AlBa₂PSi [P2₁/m] was studied in rSCAN, where its orientationally averaged effective hole mass (harmonic average) equals 0.303 m_0.

Within PBEsol, CuGe₂MnSr [I4̄m2] (+3% uniaxial strain along [001], other dimensions held) is found to have a net magnetic moment μ of 0.66 μB/atom.

NbPt [P4/nmm] was studied in PBEsol, where its bulk elastic modulus equals 235 GPa.

Within r²SCAN+D3(BJ), S₂Se₄TaZr₂ [P3m1] is found to have an enthalpy of formation of -1.28 eV per atom.

Within rVV10, Se₃TeV₂ [R3m] is found to have a volume per atom of 22.2 Å³/atom.

La₂Pt₃RhSn₄ [P4̄m2] (at 4 GPa) was studied in v2-sregTM, where its mean density of states in a window of roughly ±0.2 eV centred on EF equals 0.630 states/eV per atom.

AuCdGe₄Sb₄ [P2] (at 3 GPa) was studied in PBEsol, where its volume per atom equals 22.3 Å³/atom.

Within PET-OMAD-S (machine-learned potential), Cd₇HgS₇Se [R3m] (-1% uniaxial strain along [0001]) is found to have a volume per atom of 25.1 Å³/atom.

Within HLE17, AgAlSiTe2Se2 [P1] is found to have an electron band mass of 0.59 m_0.

Within HSE06, C₃Y₂ [I4̄3d] (at 16 GPa) is found to have a mean density of states in a window of roughly ±0.4 eV centred on EF of 0.238 states/eV per atom.

Cu2MnGeSe4 [I-42m] was studied in r2SCAN, where its G_Hill equals 24.35 GPa, its VRH Young's modulus equals 64.94 GPa, its elastic constant C11 equals 85.94 GPa, its elastic constant C12 equals 58.40 GPa, its elastic constant C13 equals 53.57 GPa and its elastic constant C33 equals 83.18 GPa.

Ni₃Sc₂ [Cmce] was studied in PBEsol, where its enthalpy of formation equals -0.47 eV per atom.

Within PET-MAD-S 1.6+D3(BJ) (machine-learned potential), C₇H₄I₂Se [P2₁/m] is found to have a G_Hill of 6.00 GPa, a VRH Young's modulus of 15.00 GPa and a Hill-averaged Poisson ratio of 0.251.

Within Stillinger-Weber (force field), Hg2Zn2S3Te [Cm] is found to have a bulk elastic modulus of 71 GPa.

Within r2SCAN, Lu2Pd3ZnSi4 [P-4m2] is found to have a bulk elastic modulus of 137 GPa.

Within MS-PBEl, V5In4 [I4/mmm] (remark: doubtful: it includes the strain energy of another functional's geometry) is found to have an enthalpy of formation of 0.17 eV per atom.

Within HSE06+D3, MgO₂Sn [Imma] is found to have a volume per atom of 16.4 Å³/atom.

Within PBEsol, GaIr₂Mn [P4/mmm] (spins parallel) (remark: doubtful: the average over energy may be far from the value at the Fermi level itself, and can even change the other way) is found to have an electron spin polarization in an energy window around EF of 74.07 %.

O₅Ti₄ [I4/m] (+2% biaxial strain in the (001) plane) was studied in PBEsol, where its mean density of states in a window of roughly ±0.2 eV centred on EF equals 0.489 states/eV per atom, its E(ε) − E(0) equals 11.31 meV per atom and its mean biaxial stress (tension positive) equals 8.739 GPa.

Within RPA@PBEsol, CrF₅Ti [Immm] (remark: doubtful: it includes the strain energy of another functional's geometry) is found to have an enthalpy of formation of -2.91 eV per atom.

Within PBEsol, Al₂InN₄Sc [Cmmm] is found to have an electron band mass of 0.33 m_0.

Within rVV10, C5H5NS3 [P-1] is found to have an electron band mass of 1.05 m_0.

Within PBEsol, Bi₂ClGdO₄ [P4/mmm] (-1% biaxial strain in the (001) plane) is found to have a net magnetic moment μ of 0.88 μB/atom.

Within r²SCAN+D3(BJ), C₁₂H₁₀Cl₂HgN₂O₄ [P1̄] is found to have a calculated band gap of 2.48 eV.

Within HISS, CuFePd₃ [Cmcm] (remark: doubtful: it relaxed to a cell whose proportions differ from the given one's by over 8%) is found to have a net magnetic moment μ of 0.79 μB/atom.

Within PBEsol, Mn5Fe2Ni3 [P4/mmm] is found to have an a-axis length of 2.846 Å, a c-axis lattice parameter of 13.98 Å, a theoretical density of 8.248 g/cm3 and a nearest-neighbor distance averaged over all atoms of 2.442 Å.

NbV2Si [Ama2] was studied in WC, where its mean density of states in a window of roughly ±0.2 eV centred on EF equals 1.345 states/eV per atom.

Within evGW0@r²SCAN, Ga₄S₃Se [Pm] is found to have a calculated band gap of 2.70 eV.

Be3ZnSTe3 [R3m] was studied in r2SCAN, where its enthalpy of formation equals -0.58 eV per atom.

Within SCAN+rVV10, HfNbSnS6 [P-31m] is found to have a mean density of states in a window of roughly ±0.4 eV centred on EF of 0.356 states/eV per atom.

InSb₂Sn [P4/mmm] (-3% biaxial strain in the (001) plane, other dimensions held) was studied in HISS, where its mean biaxial stress (tension positive) equals -6.178 GPa.

Within PET-OMat-S (machine-learned potential), HfO₈Ti₂V [C222] (+1.6% biaxial strain in the (100) plane) is found to have a volume per atom of 12.5 Å³/atom.